Computed values

## a-InGaZnO (In:Ga:Zn = 1:2:1), O atom (bonded to 1 In and 2 Ga; 2.98 Å from the defect) at an O vacancy (charge +2; the missing O was bonded to 2 In, 1 Ga and 1 Zn; nearest metals Ga at 2.1 Å, In at 2.3 Å, Zn at 2.6 Å, In at 3.1 Å and Zn at 3.3 Å)
LAK on r²SCAN geometries results
remark: such values missed their lab check; a learned potential made the glass
quadrupole coupling C_Q of ¹⁷O: 5.24 MHz

## one zirconium atom replacing a host atom 1.9 Å beneath the (0001) face of ferromagnetic cobalt
rev-vdW-DF2 results
height of Zr above the clean surface's top atoms: -1.83 Å
displacement of Zr from the lattice site: 0.11 Å
distance from Zr to the nearest Co: 2.54 Å
Bader charge of Zr: 1.29 e
change in the slab's magnetic moment: -4.4 μB
largest displacement of a host atom: 0.25 Å

## layered hexagonal ZnO doped with 8.33 cat% Co, held flat, fully relaxed, single Zn44Co4O48 SQS
HSE06 on r²SCAN+rVV10 geometries results
remark: not checked against measurements
highest filled level relative to the wurtzite phase's (aligned at the anions): -0.14 eV
lowest empty level relative to the wurtzite phase's (aligned at the anions): 0.06 eV

## H-decorated V_O near the interface of SiO2 on the polar faces of 4H-polytype SiC, 3.1 Å into the amorphous SiO2 from interface 1, the Si face (0001) of 4H-SiC against SiO2
HISS results
remark: one site in one model; its rebonding leaves an atom further out short of a bond; the same calculation in HSE06 missed its lab check
transition level above valence band of 4H-SiC (0/-1): 3.58 eV

## tungsten (Im-3m, no. 229), ordered alloy with Si substituting for 1 of 16 W atoms, neutral W15Si supercell, space group Pm-3m, uniaxial tension along [100], transverse stresses relaxed
r2SCAN results
volume change (at 14% tensile strain): 4.2 %
volume change (at 15% tensile strain): 4.3 %
volume change (at 16.2% tensile strain): 4.3 %
volume change (at 17.5% tensile strain): 4.3 %

## amorphous In-Zn oxide (In:Zn = 5:1), O atom (neighbours In at 1.99 Å (which has 4 O), In at 2.15 Å (5 O), In at 2.21 Å (5 O); 1.94 Å from the defect) at an O vacancy (charge +2; the missing O was bonded to 3 In; nearest metals In at 1.9 Å, In at 2.0 Å, In at 2.2 Å, In at 3.7 Å and In at 3.9 Å)
HSE06 on r²SCAN geometries results
remark: such values missed their lab check; a learned potential made the glass
quadrupole coupling C_Q of ¹⁷O: 6.99 MHz
field-gradient asymmetry η: 0.15

## the reaction CH3OH* → CH2OH* + H* on Rh(111) precovered with 11.9 F per nm², 1.01 nm² cell
harmonic transition-state theory on r²SCAN+rVV10//rev-vdW-DF2 results
remark: the same calculation in rev-vdW-DF2 missed its lab check on clean surfaces' barriers; the barrier may be too high, as the path starts above the reactants' lowest state; only an estimate, as no saddle converged; the slab's lower magnetic state isn't used
log10 of the forward rate constant in s⁻¹ (200 °C): -1.5
log10 of the forward rate constant in s⁻¹ (300 °C): 0.9
log10 of the forward rate constant in s⁻¹ (400 °C): 2.6

## MgO (Fm-3m), N on O's site next to Ti on Mg's site, charge 0, spin 1/2, about C4v symmetry, nucleus: Ti with 1 N at 1.89 Å and 5 O at 2.13 to 2.20 Å, part of the defect and with the most spin
r²SCAN on HSE06 geometries results
remark: transition-metal guests' couplings missed their lab check; the orbital term is left out, and may be large; in a test radical the isotropic part was over 25% off the all-electron value
axial ⁴⁷Ti hyperfine coupling b (A∥ = a + 2b): 15.6 MHz

## substrate-free film of 6 cation layers cut parallel to (10-10) from a wurtzite-type AlN crystal (P63mc), 3x2 cell, bare film, Ga-doped at 1 Al sites, cell area 92 Å², dopants at the surface cation sites
r²SCAN+rVV10 results
remark: this method missed its lab check
segregation energy from the film's middle (negative if favorable): -0.337 eV per Ga

## amorphous In-Ga-Zn oxide (In:Ga:Zn = 1:4:1), O atom (bonded to 2 In and 2 Ga; 3.70 Å from the defect) at interstitial H (charge -1; as H on metal; nearest metals Ga at 1.6 Å, Zn at 1.8 Å, Ga at 2.8 Å, Ga at 2.9 Å and Ga at 3.0 Å)
HSE06 on r²SCAN geometries results
remark: such values missed their lab check; a learned potential made the glass; usually not the lowest form at this charge
quadrupole coupling C_Q of ¹⁷O: -1.80 MHz

## HfZrO4 (Pc), Ga on Hf's site next to Ti on Hf's site, an ordered alloy, in its lowest form at each charge
r2SCAN results
remark: not checked against measurements
lowest principal value of the elastic dipole (positive if it expands the crystal) (charge -1, Fermi level at the valence band top): -7.8 eV
middle principal value of the elastic dipole (positive if it expands the crystal) (charge -1, Fermi level at the valence band top): -4.2 eV
highest principal value of the elastic dipole (positive if it expands the crystal) (charge -1, Fermi level at the valence band top): 2.1 eV

## the reaction Ru(acac)2(CO)2* → Ru(acac)(CO)2* + acac* on Al-terminated RuAl(100) precovered with 2.5 CH3 per nm², 1.61 nm² cell, acac: acetylacetonate
r²SCAN+rVV10//rev-vdW-DF2 results
remark: the same calculation in rev-vdW-DF2 missed its lab check on clean surfaces' barriers; the clean surface was searched harder than the layer; it binds differently on the clean surface
energy of the transition state less that on the clean surface, both relative to the gas: -0.10 eV

## gaseous InMe2(SiCl3), name: dimethyl(trichlorosilyl)indium
binary-encounter-Bethe (BEB) theory on Hartree-Fock orbitals with an ωB97M-V threshold results
remark: this method missed its lab check
peak total electron-impact ionization cross section: 21.5 Å²

## bare Cu2O(111), reaction InMe3 → InMe2* + Me* (dissociative adsorption), 1.24 nm² cell
r²SCAN+rVV10 results
remark: not checked against measurements; the reference surface relaxed to a lower form; the surface rearranged as it relaxed
reaction energy (from the separated reactants to the product): -1.95 eV

## gas-phase dissociation NbCl4(NHtBu) → NbCl3(NHtBu) + Cl
r²SCAN-D4//ωB97X-D3(BJ) results
remark: not checked against measurements
bond dissociation energy at 0 K: 3.15 eV

## fluorite calcium fluoride, Ag_i center
r²SCAN with HSE06 band edges results
remark: a lower state may be missing; the guest may have taken a host atom's site; a further charge may be stable
lowest stable charge: -1 e

## baddeleyite (zirconia), C_O–Nb_Zr, charge 0, spin 1/2, on the O site with 4 Zr at a mean 2.21 Å, about C1 symmetry, nucleus: Zr with 6 O at 2.04 to 2.29 Å and 1 C at 2.38 Å, 2.38 Å from the atom with the most spin
DD-PBE0 on HSE06 geometries results
remark: hardly checked against measurements for such a metal; this charge is never the stable one; the isotropic part lacks core polarization
axial ⁹¹Zr hyperfine coupling b (A∥ = a + 2b): -13.0 MHz

## wurtzite ZnO (P63mc), Sb on Zn's site, net spin 1 μB at charge +2 and 0 μB at charge +1
r²SCAN + one-dimensional multiphonon theory with HSE06 coupling results
remark: one charge is never the lowest (negative U); near or past the s-wave limit, so it only shows fast capture; such values missed their lab check badly, and real capture can be far faster
direct multiphonon capture cross-section at 300 K (electron capture at charge +2): 5.6e-12 cm²

## rutile GeO2 (P42/mnm), Cu on Ge's site, charge +1, spin 2, about C2v symmetry, nucleus: O with 3 Ge at 1.87 to 1.90 Å, 4.34 Å from the atom with the most spin, mean of 2 alike
DD-PBE0 on HSE06 geometries results
isotropic ¹⁷O hyperfine coupling a: -1.64 MHz
axial ¹⁷O hyperfine coupling b (A∥ = a + 2b): -0.84 MHz
quadrupole coupling eQVzz/h of ¹⁷O: 8.14 MHz
net spin on the atom (in its Voronoi cell): 0.017 electrons

## a Si dangling bond (backed by three N) with P in place of the Si near the interface of SiO2 on Si3N4 (model 2), 2.3 Å into the amorphous Si3N4 from interface 1
r2SCAN results
remark: one site in one model; a metastable level in HSE06; the glass itself may hold the carrier; its depth differs with its charge; the same calculation in HSE06 missed its lab check
transition level above valence band of amorphous Si3N4 (0/-1): 2.66 eV

## OH/H-terminated Si0.5Ge0.5(100) (OH on Si and H on Ge in each dimer, alternating sides of the row), etch step (*Ge)2(*GeH)Si(OH) + H2O(g) + H2O(g) → (*Ge)2Si(OH)2 + *GeH2 + H2O(g) (H2O breaking the Si-Ge dimer bond, with a second H2O as the proton's relay), cleavage of the 2.46 Å bond of the Si initially coordinated by O at 1.66 Å and Ge at 2.39, 2.39 and 2.46 Å, cell area 1.22 nm²
r²SCAN+rVV10 results
remark: its k-points omit Γ, so the gap may be too wide; one random arrangement of the alloy
lowest unoccupied level of the slab (after the step, with any gaseous product gone, relative to vacuum): -3.42 eV

## β-gallium oxide, Ir_Ga center, lowest-energy structure taken separately for each charge
HSE06 results
remark: not checked against measurements
transition level above valence band (+1/0): 2.31 eV
pressure coefficient of the transition level's height above the valence band (+1/0): 6 meV/GPa
pressure coefficient of the transition level's depth below the conduction band (+1/0): 40 meV/GPa
experimental value: Ga2O3 (C2/m): defect level below the conduction band = 2.25 eV (single crystal, for Ir, deep donor, Ir3+/Ir4+, Ga(II) site, optical threshold, photoinduced IR absorption)

## a-InGaZnO (In:Ga:Zn = 3:2:1), Ga atom (bonded to 5 O at 1.89 to 2.07 Å), pristine, quenched model 8
HSE06 on r²SCAN geometries results
remark: such values missed their lab check; a learned potential made the glass
quadrupole coupling C_Q of ⁷¹Ga: 6.8 MHz

## zinc-blende GaAs (F-43m), S migration by the interstitial mechanism, path: the lowest for long-range travel, charge 0
r2SCAN results
remark: this method missed its lab check
migration barrier at a hydrostatic volume change of -1.5%: 0.793 eV
migration barrier at a hydrostatic volume change of +1.5%: 0.749 eV
migration barrier at -2% biaxial strain in the (001) plane in the most favourable orientation: 0.760 eV
migration barrier at +2% biaxial strain in the (001) plane in the most favourable orientation: 0.711 eV
migration barrier at -1% strain under uniaxial stress along [110] in the most favourable orientation: 0.769 eV
migration barrier at +1% strain under uniaxial stress along [110] in the most favourable orientation: 0.786 eV